First-principles data

| compound | space group | case | observed | theory | remark | result |
|---|---|---|---|---|---|---|
| orthorhombic Sc$_{15}$Mo$_{8}$ReO$_{48}$(010) | Fmm2, #42 | - | - | r2SCAN | may be polar | surface energy γ 0.82 J m⁻² |
| tetragonal LiAg$_{7}$ | P4/mmm, #123 | - | - | r2SCAN | - | magnetization M 0.00 Bohr magnetons per atom |
| cubic CuCd$_{24}$Be$_{7}$Se$_{32}$ | P$\bar{4}$3m, #215 | - | - | r2SCAN+rVV10 | - | heat of formation -0.71 eV/atom |
| cubic ZnSe | - | - | electronic permittivity 5.9 (cubic) | r2SCAN | - | electronic part of the relative permittivity at the r²SCAN level 6.39 |
| orthorhombic BiCd$_{2}$VO$_{6}$ | Cmc2$_{1}$, #36 | - | - | r2SCAN | - | volume per atom 14.0 Å³/atom |
| orthorhombic Sr$_{2}$BeP$_{2}$(112) | Cmc2$_{1}$, #36 | - | - | r2SCAN | - | surface energy γ 0.75 J m⁻² |
| cubic MgIrSn | F$\bar{4}$3m, #216 | neutral magnesium vacancy defect | - | r2SCAN | - | change in total cell magnetization due to one vacancy 0.00 μB |
| cubic MnAl$_{31}$ | Pm$\bar{3}$m, #221 | - | - | r2SCAN | - | volume per atom 15.9 Å³/atom |
| orthorhombic Gd$_{4}$Mo$_{4}$O$_{11}$ | Pbam, #55 | - | - | r2SCAN+U | - | mass density 7.65 g/cc; ΔE vs. competing phases 112 meV atom⁻¹ |
| orthorhombic Bi$_{2}$TeO$_{6}$ | Cmce, #64 | - | - | the study of doping limits (r2SCAN, against HSE06's band edges) | - | n-type Fermi-level limit below E$_{C}$ 0.21 eV; p-type dopability limit above the valence band edge 1.39 eV |
| SrWN3 | P1 | - | - | HSE06 | - | heat of formation -0.63 eV/atom |
| Ni2CrS4 | Imma | - | - | r2SCAN | - | mass density 4.43 g/cc; ΔE vs. competing phases 20 meV atom⁻¹; cohesive energy per atom 4.19 eV/atom; electronic density of states at the Fermi level N(E$_{F}$) 0.36 per eV per atom |
| Rb2SbBr5 | Pnma | (010) surface | - | r2SCAN+rVV10 | perhaps lowered by a distortion | surface energy γ 0.20 J m⁻² |
| BiHgO3 | R-3c | (10-17) surface | - | r2SCAN | - | surface energy γ 0.37 J m⁻² |
| tetragonal Zr$_{3}$Ge(211) | P4$_{2}$/n, #86 | - | - | r2SCAN+rVV10 | - | surface energy γ 2.10 J m⁻² |
| trigonal PbMg$_{7}$Zn$_{4}$O$_{12}$(01$\bar{1}$1) | P3m1, #156 | - | - | r2SCAN | - | surface energy γ 0.54 J m⁻² |
| tetragonal Cu$_{3}$Hg$_{2}$In$_{3}$Te$_{8}$ | P$\bar{4}$, #81 | - | - | r2SCAN+rVV10 | - | mass density 6.56 g/cc; ΔE vs. competing phases 2 meV atom⁻¹; cohesive energy per atom 2.90 eV/atom |
| monoclinic BiSbTe$_{3}$ | P2/m, #10 | - | - | HSE06 | - | calculated minimum direct band gap 0.63 eV; calculated fundamental gap including spin–orbit effects 0.14 eV |
| monoclinic InRuO$_{4}$ | P2$_{1}$/c, #14 | - | - | HSE06 | - | calculated band gap 1.77 eV |
| Cu3VO6 | Cmc21 | - | - | r2SCAN | - | calculated band gap 0.74 eV |
| NiTi4V7O28 | R3 | - | - | r2SCAN | the magnetic order is undecided | largest local moment 2.02 μB; net magnetization 0.09 T; energy of the lowest non-ferromagnetic order relative to the ferromagnetic state 0.0 meV per magnetic atom |
| HfTiCN | R3m | (10-14) surface | - | r2SCAN | - | adsorption energy of intact H$_{2}$O (r²SCAN) -0.80 eV |
| Li3MgAg6 | P4mm | - | - | r2SCAN | - | shear modulus G 15 GPa; Young's modulus E 42 GPa |
| orthorhombic HfTa$_{2}$B$_{4}$ | Immm, #71 | - | - | r2SCAN | - | volume per atom 10.6 Å³/atom |
| rhombohedral K$_{2}$Sr(CO$_{3}$)$_{2}$ | R$\bar{3}$m, #166 | - | - | HSE06 | - | calculated band gap 5.79 eV |
| orthorhombic W$_{15}$CrRh$_{48}$ | Fmm2, #42 | - | - | r2SCAN | - | shear modulus G 148 GPa; Young's modulus E 383 GPa |
| hexagonal Hf$_{2}$Ni$_{3}$Si(11$\bar{2}$0) | P6$_{3}$/mmc, #194 | - | - | r2SCAN | on (11−20), with the saddle 0.67 eV below the gas | energy barrier for dissociating gaseous H$_{2}$O on the surface (r²SCAN) 0.00 eV |
| InAlSb2 | P-4m2 | - | - | r2SCAN | - | K$_{0}$ 50 GPa |
| orthorhombic CdInAlO$_{4}$ | Imma, #74 | - | - | HSE06 | - | calculated minimum direct band gap 3.06 eV |
| HfCuGa | P63/mmc | (11-24) surface | - | r2SCAN | - | electron work function 4.08 eV |
| orthorhombic Cr$_{2}$B$_{3}$(131) | Cmcm, #63 | - | - | r2SCAN | - | surface energy γ 2.35 J m⁻² |
| Rb2CO3 | P21/c | - | density 3.5 g/cm³ | r2SCAN+rVV10 | - | mass density 3.71 g/cc; ΔE vs. competing phases -285 meV atom⁻¹; cohesive energy per atom 4.92 eV/atom |